Computed values

Crystal; Space group; Functional; Result; expt.
Ti5Te6; C2/m; r2SCAN+rVV10; "calculated density 6.27 g cm⁻³; E_compound − E_competing phases 24 meV/atom; cohesive energy (E_coh) 4.44 eV atom⁻¹; electronic density of states at the Fermi level N(EF) 0.60 per eV per atom"; -
Hf6Ti20FeC27; Fm-3m; r2SCAN; "calculated density 6.98 g cm⁻³; E_compound − E_competing phases 69 meV/atom; cohesive energy (E_coh) 7.23 eV atom⁻¹; electronic density of states at the Fermi level N(EF) 0.13 per eV per atom"; -
SrOs2O6; P-31m; r2SCAN; "calculated density 7.43 g cm⁻³; E_compound − E_competing phases 20 meV/atom; cohesive energy (E_coh) 5.57 eV atom⁻¹"; -
Cu2Ga2TaSe5; Cm; r2SCAN+rVV10; "calculated density 6.55 g cm⁻³; E_compound − E_competing phases 104 meV/atom; cohesive energy (E_coh) 4.16 eV atom⁻¹; electronic density of states at the Fermi level N(EF) 0.16 per eV per atom"; -
La5Cr5O14; C2/c; r2SCAN+U; "calculated density 6.69 g cm⁻³; E_compound − E_competing phases 48 meV/atom"; -
Bi2PdHfO6; P21/c; r2SCAN+rVV10; "calculated density 9.39 g cm⁻³; E_compound − E_competing phases 23 meV/atom; cohesive energy (E_coh) 5.27 eV atom⁻¹"; -
AlMo3O6; R-3; r2SCAN; "calculated density 6.76 g cm⁻³; cohesive energy (E_coh) 5.95 eV atom⁻¹; electronic density of states at the Fermi level N(EF) 0.036 per eV per atom"; -
Cu3RuO5; P-1; r2SCAN; "calculated density 5.92 g cm⁻³; E_compound − E_competing phases 93 meV/atom; cohesive energy (E_coh) 4.39 eV atom⁻¹; electronic density of states at the Fermi level N(EF) 0.14 per eV per atom"; -
RhTaMoO7; P21/c; r2SCAN+rVV10; "calculated density 7.22 g cm⁻³; E_compound − E_competing phases 62 meV/atom; cohesive energy (E_coh) 6.13 eV atom⁻¹"; -
InCrO3; R3c; r2SCAN; "calculated density 6.50 g cm⁻³; E_compound − E_competing phases 50 meV/atom; cohesive energy (E_coh) 4.97 eV atom⁻¹"; -
Li2O; P-3; r2SCAN; "calculated density 2.14 g cm⁻³; E_compound − E_competing phases 122 meV/atom; cohesive energy (E_coh) 3.86 eV atom⁻¹"; "Li2O (Fm-3m): density = 2.013 g/cm³ (given as specific gravity); Li2O (antifluorite, Fm-3m): cohesive energy = 279.5 kcal/mol, or 4.04 eV per atom"
Pd3Te2; Pnn2; r2SCAN+rVV10; "calculated density 8.93 g cm⁻³; cohesive energy (E_coh) 3.99 eV atom⁻¹; electronic density of states at the Fermi level N(EF) 0.361 per eV per atom"; Pd3Te2 (Rh3Te2 type, Cmcm): density = 9.87 g/cm³ (X-ray density, X-ray diffraction)
YCoIn2; Pmma; r2SCAN; "calculated density 7.29 g cm⁻³; E_compound − E_competing phases 82 meV/atom; cohesive energy (E_coh) 3.77 eV atom⁻¹; electronic density of states at the Fermi level N(EF) 0.54 per eV per atom"; -
Mn2IrPt; P4/mmm; r2SCAN; "calculated density 14.58 g cm⁻³; cohesive energy (E_coh) 5.40 eV atom⁻¹; electronic density of states at the Fermi level N(EF) 0.726 per eV per atom"; -
K8MnGa4Al3O16(OH)4; P1; r2SCAN; "calculated density 3.09 g cm⁻³; E_compound − E_competing phases 33 meV/atom; cohesive energy (E_coh) 4.48 eV atom⁻¹"; -
Ni3Pd6Sb; C2/m; r2SCAN; "calculated density 10.91 g cm⁻³; cohesive energy (E_coh) 4.23 eV atom⁻¹; electronic density of states at the Fermi level N(EF) 0.756 per eV per atom"; -
Ca5Si6O17·6H2O; Cm; r2SCAN+rVV10; "calculated density 2.68 g cm⁻³; E_compound − E_competing phases 33 meV/atom; cohesive energy (E_coh) 5.30 eV atom⁻¹"; Ca5Si6O16(OH)2(H2O)5 (clinotobermorite): density = 2.58 g/cm³ (single crystal)
MgAl3O; P-3m1; r2SCAN; "calculated density 2.85 g cm⁻³; E_compound − E_competing phases 128 meV/atom; cohesive energy (E_coh) 4.13 eV atom⁻¹; electronic density of states at the Fermi level N(EF) 0.24 per eV per atom"; -
Y6O8(O2); C2/m; r2SCAN; "calculated density 5.33 g cm⁻³; E_compound − E_competing phases 64 meV/atom; cohesive energy (E_coh) 6.89 eV atom⁻¹"; -
AlSn2Se5F; C2/m; r2SCAN+rVV10; "calculated density 5.07 g cm⁻³; E_compound − E_competing phases 60 meV/atom; cohesive energy (E_coh) 3.78 eV atom⁻¹"; -
LiBrF4; P4/nmm; r2SCAN; "calculated density 2.69 g cm⁻³; E_compound − E_competing phases 45 meV/atom; cohesive energy (E_coh) 2.72 eV atom⁻¹"; -
HfSnMoTe6; P3; r2SCAN+rVV10; "calculated density 6.93 g cm⁻³; electronic density of states at the Fermi level N(EF) 0.14 per eV per atom"; -
CaCu3Co2Ge2O12; Pn-3; r2SCAN; "calculated density 6.22 g cm⁻³; cohesive energy (E_coh) 4.70 eV atom⁻¹; electronic density of states at the Fermi level N(EF) 0.093 per eV per atom"; -
KSb3S6; C2/c; r2SCAN; "calculated density 3.52 g cm⁻³; cohesive energy (E_coh) 3.10 eV atom⁻¹"; -
BiAl2O5; Pmc21; r2SCAN+rVV10; "calculated density 6.73 g cm⁻³; E_compound − E_competing phases 66 meV/atom; cohesive energy (E_coh) 5.52 eV atom⁻¹; electronic density of states at the Fermi level N(EF) 0.20 per eV per atom"; -
Ta7Si; C2/m; r2SCAN; "calculated density 15.34 g cm⁻³; E_compound − E_competing phases 53 meV/atom; cohesive energy (E_coh) 7.74 eV atom⁻¹; electronic density of states at the Fermi level N(EF) 0.79 per eV per atom"; -
Cr3VS8; P63/mmc; r2SCAN; "calculated density 3.55 g cm⁻³; E_compound − E_competing phases 148 meV/atom; cohesive energy (E_coh) 4.01 eV atom⁻¹"; -
ZrNbWN5; Cmc21; r2SCAN; "calculated density 6.89 g cm⁻³; cohesive energy (E_coh) 6.54 eV atom⁻¹"; -
chalcopyrite CuInSe2; I-42d; r2SCAN+rVV10; "calculated density 5.77 g cm⁻³; E_compound − E_competing phases -33 meV/atom; cohesive energy (E_coh) 3.58 eV atom⁻¹; electronic density of states at the Fermi level N(EF) 0.00 per eV per atom"; density = 5.89 g/cm³ (chalcopyrite), cohesive energy = 3.239 eV per atom (heat of atomization)
ZnSi3P2; I-4; LAK; "calculated density 2.95 g cm⁻³; E_compound − E_competing phases 13 meV/atom"; -
ZnWSiN4; R3; r2SCAN; "calculated density 6.09 g cm⁻³; E_compound − E_competing phases 88 meV/atom; cohesive energy (E_coh) 5.42 eV atom⁻¹"; -
La4SbO4I; P2/m; r2SCAN+D4; "calculated density 6.35 g cm⁻³; E_compound − E_competing phases 122 meV/atom"; -